Formula  Method  ΔEg^DFT (initial phase → ZB phase) [eV]  Relative change in volume on going to the zincblende phase [%]
NaCl-type magnesium selenide  the relaxation of a second structure type (r2SCAN+rVV10)  0.84  28.3